{"compound": "Ga dangling bond (backed by two As and one O) with Si in place of the Ga near the interface of Al2O3 on Ga-terminated GaAs(001)", "system": "0.7 Å into the GaAs from interface 1, the upper cation-terminated (001) face of GaAs against Al2O3", "method": "TASK", "remark": "one site in one model; the defect moves or rebonds away from this site; the same calculation in HSE06 missed its lab check", "transition level above valence band of GaAs (+2/+1) [eV]": 0.11}